Simulation summary

| Compound | Space group | Method | Volume [Å³/atom] |
|---|---|---|---|
| KAg2CuCl6 | P1 | r2SCAN+U+rVV10 | 24.1 |
| ScTi | Amm2 | DFT-r2SCAN | 20.9 |
| LaY3Ag2 | P4/mmm | DFT-r2SCAN | 27.8 |
| Nb12MnAl3 | Pmmm | DFT-r2SCAN | 17.3 |